DFT results

Formula  Symmetry  Case  Method  Specific surface energy [J m-2]
TiCa2O4 (010)  Fddd  terminated by 2 O over Ca  r2SCAN meta-GGA  0.94
Cr2Nb2C3 (100)  C2/m  terminated by a half-occupied layer of C over Nb  r2SCAN meta-GGA  2.98
TlCdBr3  Pnma  (102) surface, ending in Tl over Br  r2SCAN+rVV10  0.28
marcasite-type FeSe2 (100)  -  terminated by Se over Fe  r2SCAN meta-GGA  1.39